N12 run on Ba2AgZn3 (Fmmm), neutral Zn interstitial, 24-atom cell finished: density of states within about 0.4 eV of the Fermi level = 0.722 states/eV per atom
r2SCAN meta-GGA run on Sc2GaAl2N5 (R-3m), neutral Al-on-Ga antisite, 40-atom cell finished: calculated widest gap near the Fermi level = 1.550 eV, calculated gap between filled and empty levels = 1.550 eV
optB88-vdW run on MgSe2 (Pnnm), neutral Mg vacancy, 24-atom cell, Se-rich (remark: doubtful: it includes the strain energy of another functional's geometry) finished: formation energy = 1.5 eV
DFT (PBEsol) run on In2Ga2AsSb3 (P3m1), (11-20) surface, 11.0 Å film finished: ionization energy = 4.7 eV
HSE06 hybrid DFT run on CoIn2 (0 1 0) (Fddd), 7.0 Å film (remark: doubtful) finished: work function = 4.0 eV
DFT (PBEsol) run on MgZn3C4N8 (C2) finished: energy of mixing from ZnCN2 and MgCN2 in the I-42d structure = 1.208 meV/atom
WC run on ZnMnAsO (P4/nmm) (remark: doubtful) finished: density of states within about 0.4 eV of the Fermi level = 0.367 states/eV per atom
HSE06 hybrid DFT run on La2BiTe (R-3m), (11-20) surface, 9.2 Å film (remark: doubtful: it includes the strain energy of another functional's geometry) finished: surface energy = 0.8 J/m2
GAM run on Hf3Si (1 1 1) (Pm-3m), 4.9 Å film finished: calculated band gap = 0.0 eV
r²SCAN+SOC run on TaRh2Zn (1 0 0) (I4/mmm), 4.1 Å film finished: density of states within about 0.2 eV of the Fermi level = 0.765 states/eV per atom
HISS run on AgInTiS3 (0 1 0) (Cmcm), 22.7 Å film finished: ionization energy = 4.6 eV
optB88-vdW run on BaPd2Au (R-3m), (10-10) surface, 5.3 Å film (remark: doubtful: it includes the strain energy of another functional's geometry) finished: surface energy = 1.0 J/m2